First-principles data

| compound | space group | case | method | remark | net magnetic moment of the simulation cell (spin only) [Bohr magnetons] | maximum site-projected spin moment [Bohr magnetons] |
|---|---|---|---|---|---|---|
| ScIn$_{3}$Al$_{4}$N$_{8}$ | P3m1 | Cd-for-Al substitution (site 2 of 4), 25% Cd | BEEF-vdW | doubtful: the moment doesn't fit the electron count, so bands are partly filled on this k-mesh | 0.895 | 0.581 |